Calculated properties

NbNO(110) surface (space group I4_1md), 7.0 Å slab
functional: PBE
average nearest-neighbor distance: 1.883 Å
slab thickness between the outermost nuclei: 5.865 Å
shortest nearest-neighbor distance: 1.853 Å

TiNiSi4(11-20) surface (space group R-3m), 5.5 Å slab
functional: PBEsol
average nearest-neighbor distance: 2.324 Å
slab thickness between the outermost nuclei: 3.765 Å
shortest nearest-neighbor distance: 2.255 Å

CdI2-type GeI2 (space group P-3m1), 2D slab, 3 ML
functional: rev-vdW-DF2
average nearest-neighbor distance: 3.014 Å
thickness between the outermost atoms: 17.32 Å
average layer spacing d_avg: 6.897 Å

AsI3 (space group P-31m), 2D slab, 4 ML
functional: PBE+D3(BJ)
average nearest-neighbor distance: 2.869 Å
thickness between the outermost atoms: 23.88 Å
average layer spacing d_avg: 6.837 Å

Fe2NiSi (space group F-43m), (110) surface, 7.9 Å film
functional: PBEsol
average nearest-neighbor distance: 2.372 Å
slab thickness between the outermost nuclei: 6.010 Å
shortest nearest-neighbor distance: 2.338 Å

ThCo2Sn2(100) surface (space group P4/nmm), 8.8 Å slab
functional: PBEsol
average nearest-neighbor distance: 2.492 Å
slab thickness between the outermost nuclei: 7.648 Å
shortest nearest-neighbor distance: 2.444 Å

SrGaAl(11-20) surface (space group P-6m2), 4.4 Å slab
functional: PBEsol
average nearest-neighbor distance: 2.716 Å
slab thickness between the outermost nuclei: 2.392 Å
shortest nearest-neighbor distance: 2.427 Å

HfTiGe2(010) surface (space group Amm2), 3.8 Å slab
functional: PBEsol
average nearest-neighbor distance: 2.657 Å
slab thickness between the outermost nuclei: 2.266 Å
shortest nearest-neighbor distance: 2.619 Å

trigonal Te (space group P3121), (0001) surface, 21.8 Å film
functional: PBE
average nearest-neighbor distance: 2.844 Å
slab thickness between the outermost nuclei: 18.93 Å
shortest nearest-neighbor distance: 2.749 Å

NbSSe (space group Pm), 2D slab, 2 ML
functional: PBE+D3(BJ)
average nearest-neighbor distance: 2.505 Å
thickness between the outermost atoms: 9.459 Å
average layer spacing d_avg: 6.104 Å

PbCdSSe(11-20) surface (space group R3m), 4.1 Å slab
functional: PBE
average nearest-neighbor distance: 2.594 Å
slab thickness between the outermost nuclei: 2.315 Å
shortest nearest-neighbor distance: 2.525 Å

Zr2AlN (space group P63/mmc), (10-10) surface, 8.4 Å film
functional: PBEsol
average nearest-neighbor distance: 2.354 Å
slab thickness between the outermost nuclei: 7.015 Å
shortest nearest-neighbor distance: 2.181 Å

SrNi2As2(101) surface (space group I4/mmm), 7.6 Å slab
functional: PBEsol
average nearest-neighbor distance: 2.432 Å
slab thickness between the outermost nuclei: 6.737 Å
shortest nearest-neighbor distance: 2.285 Å

MnCoSi(010) surface (space group Pnma), 3.5 Å slab
functional: LDA
average nearest-neighbor distance: 2.311 Å
slab thickness between the outermost nuclei: 2.166 Å
shortest nearest-neighbor distance: 2.295 Å

PbGeBr2I2 (space group P2/m), 2D slab, 3 ML
functional: rVV10
average nearest-neighbor distance: 2.987 Å
thickness between the outermost atoms: 17.24 Å
average layer spacing d_avg: 6.640 Å

Ru3Co(100) surface (space group Imm2), 8.0 Å slab
functional: PBEsol
average nearest-neighbor distance: 2.476 Å
slab thickness between the outermost nuclei: 6.473 Å
shortest nearest-neighbor distance: 2.438 Å